Simulation summary

We ran r2SCAN+rVV10 with the RPA's correction on Va<sub>Mo</sub><sup>×</sup> in 3R-MoSeS (R3m, no. 160) and found that its molybdenum vacancy energy E<sub>vac</sub> with the random-phase approximation (RPA) correction is 6.83 eV.